Simulation summary

Crystal & Space group & Functional & Remark & Energy of formation [eV/atom] \\
\hline
Sr$_{4}$AsBiO & I4mm & r2SCAN+D3(BJ) & doubtful: it includes the strain energy of another functional's geometry & -1.8 \\
Cd$_{3}$BeS$_{2}$Se$_{2}$ & R3m & HSE06 & - & -0.8 \\
Co$_{2}$LaSiAs & I4mm & HSE06 & doubtful: the cell isn't fully relaxed & -0.7 \\
Sn2PtS3Se3 & P3m1 & LDA & doubtful: it includes the strain energy of another functional's geometry & -0.4 \\
Rb2Na2SeTe & P4mm & r²SCAN & - & -1.3 \\
GaAu$_{2}$Sr & R-3m & r²SCAN & - & -0.6 \\
Hg$_{2}$Cd$_{4}$SSe$_{5}$ & P3m1 & GGA-PBEsol & - & -0.4 \\
AgPd$_{3}$Hf$_{2}$ & P4mm & HSE06 & doubtful: it includes the strain energy of another functional's geometry & -0.8 \\
Mo2CoB2 & Immm & optPBE-vdW & doubtful: it includes the strain energy of another functional's geometry & -0.5 \\
NbTlO$_{3}$ & R3m & RPA@r2SCAN & - & -2.2 \\
PtScLaSi$_{2}$ & I-4m2 & LDA & doubtful: it includes the strain energy of another functional's geometry & -1.0 \\
La$_{4}$AsPBr$_{4}$ & C2/m & BEEF-vdW & - & -1.9 \\
Mg5Se4Te & R3m & BEEF-vdW & - & -1.2 \\
ordered CdSn$_{0.5}$Si$_{0.5}$As$_{2}$ & I-4 & vdW-DF-C09 & - & -0.1 \\
ordered Mg$_{0.4}$Zn$_{0.6}$Se & R3m & LDA & - & -0.8 \\
ordered Cd$_{0.2}$Zn$_{0.8}$Se$_{0.8}$Te$_{0.2}$ & Imm2 & mBEEF & doubtful: it includes the strain energy of another functional's geometry & -0.7 \\
ordered Y$_{3}$GeTe$_{0.5}$Se$_{1.5}$ & C2 & LDA & doubtful: it includes the strain energy of another functional's geometry & -1.6 \\
Au$_{2}$SiTe$_{3}$ & Cmc2$_{1}$ & HSE06+D3(BJ) & - & 0.1 \\
W$_{2}$VZrN$_{2}$ & Amm2 & r2SCAN+SOC & - & -0.6 \\
Ti$_{2}$HfSSe$_{5}$ & P3m1 & HSE06+D3(BJ) & doubtful: it includes the strain energy of another functional's geometry & -1.4 \\
CoAlRuCu & I4/mmm & LDA & doubtful: it includes the strain energy of another functional's geometry & -0.1 \\
ordered Cd$_{0.5}$Hg$_{0.5}$Se$_{0.5}$Te$_{0.5}$ & Pm & GGA-PBEsol & - & -0.3 \\
ZnRu$_{3}$V$_{2}$ & P4/mmm & BEEF-vdW & - & -0.3 \\
ordered Cs$_{0.5}$Rb$_{0.5}$KZnO$_{2}$ & Amm2 & SevenNet-l3i5 (machine-learned potential) & - & -1.3 \\